{"compound": "GaP–Al₀.₅Ga₀.₅As₀.₁₂₅P₀.₈₇₅ heterointerface, (001) orientation, at the in-plane lattice constant of GaP", "method": "HSE06 + SOC", "conduction band offset ΔEc (positive if lower in GaP) [eV]": -0.298, "valence band offset ΔEv (positive if lower in Al₀.₅Ga₀.₅As₀.₁₂₅P₀.₈₇₅) [eV]": 0.166, "theoretical energy gap of GaP [eV]": 2.22, "theoretical energy gap of Al₀.₅Ga₀.₅As₀.₁₂₅P₀.₈₇₅ [eV]": 2.09}
{"compound": "GaAs–In₀.₃₁₂₅Al₀.₂₅Ga₀.₄₃₇₅As₀.₁₈₇₅P₀.₈₁₂₅ heterointerface, (001) orientation, at the in-plane lattice constant of GaAs", "method": "HSE06 + SOC", "conduction band offset ΔEc (positive if lower in GaAs) [eV]": 0.278, "valence band offset ΔEv (positive if lower in In₀.₃₁₂₅Al₀.₂₅Ga₀.₄₃₇₅As₀.₁₈₇₅P₀.₈₁₂₅) [eV]": 0.476, "theoretical energy gap of GaAs [eV]": 1.30, "theoretical energy gap of In₀.₃₁₂₅Al₀.₂₅Ga₀.₄₃₇₅As₀.₁₈₇₅P₀.₈₁₂₅ [eV]": 2.06}
{"compound": "SrZrₓSn₁₋ₓO₃ (x = 0.5)–KTaO₃ heterointerface, (001) orientation, at the in-plane lattice constant of SrZr₀.₅Sn₀.₅O₃", "method": "a dielectric-dependent hybrid + SOC", "remark": "this method failed a lab check: barrier for electrons", "conduction band offset ΔEc (positive if lower in SrZr₀.₅Sn₀.₅O₃) [eV]": -2.45}
{"compound": "In₀.₁₈₇₅Al₀.₈₁₂₅As₀.₄₃₇₅Sb₀.₅₆₂₅–GaAs₁₋ₓSbₓ (x = 0.8125) heterointerface, (001) orientation, at the in-plane lattice constant of InAs", "method": "HSE06 + SOC", "conduction band offset ΔEc (positive if lower in In₀.₁₈₇₅Al₀.₈₁₂₅As₀.₄₃₇₅Sb₀.₅₆₂₅) [eV]": -0.508, "valence band offset ΔEv (positive if lower in GaAs₀.₁₈₇₅Sb₀.₈₁₂₅) [eV]": -0.500, "theoretical energy gap of In₀.₁₈₇₅Al₀.₈₁₂₅As₀.₄₃₇₅Sb₀.₅₆₂₅ [eV]": 1.43, "theoretical energy gap of GaAs₀.₁₈₇₅Sb₀.₈₁₂₅ [eV]": 0.422}
{"compound": "ZnSe–Ge heterointerface, (110) orientation, at the in-plane lattice constant of ZnSe", "experimental value": "the interface of Ge with ZnSe: conduction band offset = 0.51 eV (in size, average value, amorphous and crystalline Ge, photoemission)", "method": "HSE06 + SOC", "remark": "this method failed a lab check: barrier for electrons", "conduction band offset ΔEc (positive if lower in ZnSe) [eV]": -0.0528}
{"compound": "AlAs–ZnₓMg₁₋ₓS (x = 0.25) heterointerface, (110) orientation, at the in-plane lattice constant of Ge", "method": "HSE06 + SOC", "remark": "this method failed a lab check: barrier for electrons", "conduction band offset ΔEc (positive if lower in AlAs) [eV]": 0.0108}
{"compound": "ZnₓCd₁₋ₓSe (x = 0.4375)–Zn₀.₄₃₇₅Cd₀.₃₁₂₅Mg₀.₂₅Se heterointerface, (001) orientation, at the in-plane lattice constant of InP", "method": "HSE06 + SOC", "conduction band offset ΔEc (positive if lower in Zn₀.₄₃₇₅Cd₀.₅₆₂₅Se) [eV]": 0.314, "valence band offset ΔEv (positive if lower in Zn₀.₄₃₇₅Cd₀.₃₁₂₅Mg₀.₂₅Se) [eV]": 0.173, "theoretical energy gap of Zn₀.₄₃₇₅Cd₀.₅₆₂₅Se [eV]": 1.68, "theoretical energy gap of Zn₀.₄₃₇₅Cd₀.₃₁₂₅Mg₀.₂₅Se [eV]": 2.17}
{"compound": "AlP–AlAs heterointerface, (110) orientation, at the in-plane lattice constant of AlAs₀.₅P₀.₅", "method": "HSE06 + SOC", "conduction band offset ΔEc (positive if lower in AlP) [eV]": 0.177, "valence band offset ΔEv (positive if lower in AlAs) [eV]": -0.559, "theoretical energy gap of AlP [eV]": 2.14, "theoretical energy gap of AlAs [eV]": 1.76}
{"compound": "AlₓGa₁₋ₓAs (x = 0.5)–GaAs₁₋ₓPₓ (x = 0.3125) heterointerface, (110) orientation, at the in-plane lattice constant of GaAs", "method": "HSE06 + SOC", "conduction band offset ΔEc (positive if lower in Al₀.₅Ga₀.₅As) [eV]": -0.255, "valence band offset ΔEv (positive if lower in GaAs₀.₆₈₇₅P₀.₃₁₂₅) [eV]": -0.183, "theoretical energy gap of Al₀.₅Ga₀.₅As [eV]": 1.94, "theoretical energy gap of GaAs₀.₆₈₇₅P₀.₃₁₂₅ [eV]": 1.50}
{"compound": "Si₁₋ₓGeₓ (x = 0.84375)–Ge heterointerface, (001) orientation, at the in-plane lattice constant of Si₀.₁₅₆₂₅Ge₀.₈₄₃₇₅", "method": "HSE06 + SOC", "conduction band offset ΔEc (positive if lower in Si₀.₁₅₆₂₅Ge₀.₈₄₃₇₅) [eV]": -0.0326, "valence band offset ΔEv (positive if lower in Ge) [eV]": -0.161, "theoretical energy gap of Si₀.₁₅₆₂₅Ge₀.₈₄₃₇₅ [eV]": 0.903, "theoretical energy gap of Ge [eV]": 0.710}
{"compound": "InₓGa₁₋ₓP (x = 0.5)–In₀.₅Al₀.₂₅Ga₀.₂₅As₀.₂₅P₀.₇₅ heterointerface, (001) orientation, at the in-plane lattice constant of GaAs", "method": "HSE06 + SOC", "conduction band offset ΔEc (positive if lower in In₀.₅Ga₀.₅P) [eV]": 0.0323, "valence band offset ΔEv (positive if lower in In₀.₅Al₀.₂₅Ga₀.₂₅As₀.₂₅P₀.₇₅) [eV]": -0.0713, "theoretical energy gap of In₀.₅Ga₀.₅P [eV]": 1.94, "theoretical energy gap of In₀.₅Al₀.₂₅Ga₀.₂₅As₀.₂₅P₀.₇₅ [eV]": 1.90}
{"compound": "In₀.₇₅Al₀.₂₅As₀.₁₈₇₅P₀.₈₁₂₅–GaAs heterointerface, (110) orientation, at the in-plane lattice constant of GaAs", "method": "HSE06 + SOC", "conduction band offset ΔEc (positive if lower in In₀.₇₅Al₀.₂₅As₀.₁₈₇₅P₀.₈₁₂₅) [eV]": -0.160, "valence band offset ΔEv (positive if lower in GaAs) [eV]": -0.309, "theoretical energy gap of In₀.₇₅Al₀.₂₅As₀.₁₈₇₅P₀.₈₁₂₅ [eV]": 1.77, "theoretical energy gap of GaAs [eV]": 1.30}
{"compound": "Si–Ge heterointerface, (001) orientation, at the in-plane lattice constant of Si₀.₅₃₁₂₅Ge₀.₄₆₈₇₅", "experimental value": "the interface of Si with Ge: conduction band offset = 0.23 eV (in size, 298 K, n-Ge on p-Si heterojunction, capacitance-voltage), valence band offset = 0.81 eV (Ge's edge is the higher, (001) face, pseudomorphic, Ge strained to cubic Si, in situ XPS)", "method": "HSE06 + SOC", "conduction band offset ΔEc (positive if lower in Si) [eV]": 0.665, "valence band offset ΔEv (positive if lower in Ge) [eV]": -0.803, "theoretical energy gap of Si [eV]": 0.814, "theoretical energy gap of Ge [eV]": 0.676}
{"compound": "Si–Si₁₋ₓGeₓ (x = 0.28125) heterointerface, (001) orientation, at the in-plane lattice constant of Si₀.₆₈₇₅Ge₀.₃₁₂₅", "method": "HSE06 + SOC", "conduction band offset ΔEc (positive if lower in Si) [eV]": 0.229, "valence band offset ΔEv (positive if lower in Si₀.₇₁₈₇₅Ge₀.₂₈₁₂₅) [eV]": -0.152, "theoretical energy gap of Si [eV]": 0.918, "theoretical energy gap of Si₀.₇₁₈₇₅Ge₀.₂₈₁₂₅ [eV]": 0.995}
{"compound": "GaAs₁₋ₓPₓ (x = 0.5625)–AlAs heterointerface, (001) orientation, at the in-plane lattice constant of AlAs", "method": "HSE06 + SOC", "conduction band offset ΔEc (positive if lower in GaAs₀.₄₃₇₅P₀.₅₆₂₅) [eV]": -0.124, "valence band offset ΔEv (positive if lower in AlAs) [eV]": 0.445, "theoretical energy gap of GaAs₀.₄₃₇₅P₀.₅₆₂₅ [eV]": 1.67, "theoretical energy gap of AlAs [eV]": 1.99}
{"compound": "SrZrO₃–LaScO₃ heterointerface, (001) orientation, at the in-plane lattice constant of SrZrO₃", "method": "a dielectric-dependent hybrid + SOC", "remark": "this method failed a lab check: barrier for electrons", "conduction band offset ΔEc (positive if lower in SrZrO₃) [eV]": 0.710}
{"compound": "In0.75Al0.25As0.875Sb0.125/AlAs0.125Sb0.875 on In0.875Ga0.125As(001)", "method": "HSE06 + SOC", "conduction band offset ΔEc (positive if lower in In₀.₇₅Al₀.₂₅As₀.₈₇₅Sb₀.₁₂₅) [eV]": 0.972, "valence band offset ΔEv (positive if lower in AlAs₀.₁₂₅Sb₀.₈₇₅) [eV]": -0.182, "theoretical energy gap of In₀.₇₅Al₀.₂₅As₀.₈₇₅Sb₀.₁₂₅ [eV]": 0.624, "theoretical energy gap of AlAs₀.₁₂₅Sb₀.₈₇₅ [eV]": 1.41}
{"compound": "AlₓGa₁₋ₓAs (x = 0.6875)–GaAs heterointerface, (001) orientation, at the in-plane lattice constant of In₀.₆₂₅Ga₀.₃₇₅P", "method": "HSE06 + SOC", "conduction band offset ΔEc (positive if lower in Al₀.₆₈₇₅Ga₀.₃₁₂₅As) [eV]": -0.325, "valence band offset ΔEv (positive if lower in GaAs) [eV]": -0.412, "theoretical energy gap of Al₀.₆₈₇₅Ga₀.₃₁₂₅As [eV]": 1.88, "theoretical energy gap of GaAs [eV]": 1.14}
{"compound": "MgS₁₋ₓTeₓ (x = 0.25)–Hg₀.₃₁₂₅Zn₀.₆₈₇₅S₀.₅Se₀.₅ heterointerface, (001) orientation, at the in-plane lattice constant of GaAs", "method": "HSE06 + SOC", "conduction band offset ΔEc (positive if lower in MgS₀.₇₅Te₀.₂₅) [eV]": -1.28, "valence band offset ΔEv (positive if lower in Hg₀.₃₁₂₅Zn₀.₆₈₇₅S₀.₅Se₀.₅) [eV]": -0.0286, "theoretical energy gap of MgS₀.₇₅Te₀.₂₅ [eV]": 2.95, "theoretical energy gap of Hg₀.₃₁₂₅Zn₀.₆₈₇₅S₀.₅Se₀.₅ [eV]": 1.64}
{"compound": "InₓGa₁₋ₓSb (x = 0.3125)–AlSb heterointerface, (001) orientation, at the in-plane lattice constant of In₀.₂₅Al₀.₇₅Sb", "method": "HSE06 + SOC", "conduction band offset ΔEc (positive if lower in In₀.₃₁₂₅Ga₀.₆₈₇₅Sb) [eV]": 0.690, "valence band offset ΔEv (positive if lower in AlSb) [eV]": 0.426, "theoretical energy gap of In₀.₃₁₂₅Ga₀.₆₈₇₅Sb [eV]": 0.255, "theoretical energy gap of AlSb [eV]": 1.37}
{"compound": "AlP–GaP heterointerface, (001) orientation, at the in-plane lattice constant of GaAs₀.₀₆₂₅P₀.₉₃₇₅", "experimental value": "the interface of AlP with GaP (zincblende): valence band offset = 0.55 eV (GaP's edge is the higher)", "method": "HSE06 + SOC", "conduction band offset ΔEc (positive if lower in AlP) [eV]": 0.572, "valence band offset ΔEv (positive if lower in GaP) [eV]": -0.617, "theoretical energy gap of AlP [eV]": 2.23, "theoretical energy gap of GaP [eV]": 2.18}
{"compound": "ZnₓCd₁₋ₓTe (x = 0.3125)–Hg₀.₁₂₅Zn₀.₃₁₂₅Cd₀.₃₇₅Mg₀.₁₈₇₅Te heterointerface, (001) orientation, at the in-plane lattice constant of Zn₀.₃₇₅Cd₀.₆₂₅Te", "method": "HSE06 + SOC", "conduction band offset ΔEc (positive if lower in Zn₀.₃₁₂₅Cd₀.₆₈₇₅Te) [eV]": 0.00683, "valence band offset ΔEv (positive if lower in Hg₀.₁₂₅Zn₀.₃₁₂₅Cd₀.₃₇₅Mg₀.₁₈₇₅Te) [eV]": 0.0576, "theoretical energy gap of Zn₀.₃₁₂₅Cd₀.₆₈₇₅Te [eV]": 1.40, "theoretical energy gap of Hg₀.₁₂₅Zn₀.₃₁₂₅Cd₀.₃₇₅Mg₀.₁₈₇₅Te [eV]": 1.47}
{"compound": "GaSb–In₀.₃₁₂₅Al₀.₆₈₇₅As₀.₁₂₅Sb₀.₈₇₅ heterointerface, (001) orientation, at the in-plane lattice constant of GaSb", "method": "HSE06 + SOC", "conduction band offset ΔEc (positive if lower in GaSb) [eV]": 0.482, "valence band offset ΔEv (positive if lower in In₀.₃₁₂₅Al₀.₆₈₇₅As₀.₁₂₅Sb₀.₈₇₅) [eV]": 0.261, "theoretical energy gap of GaSb [eV]": 0.589, "theoretical energy gap of In₀.₃₁₂₅Al₀.₆₈₇₅As₀.₁₂₅Sb₀.₈₇₅ [eV]": 1.33}
{"compound": "Si₁₋ₓSnₓ (x = 0.125)–Si₁₋ₓGeₓ (x = 0.875) heterointerface, (001) orientation, at the in-plane lattice constant of Ge", "method": "HSE06 + SOC", "conduction band offset ΔEc (positive if lower in Si₀.₈₇₅Sn₀.₁₂₅) [eV]": 0.502, "valence band offset ΔEv (positive if lower in Si₀.₁₂₅Ge₀.₈₇₅) [eV]": -0.324, "theoretical energy gap of Si₀.₁₂₅Ge₀.₈₇₅ [eV]": 0.811}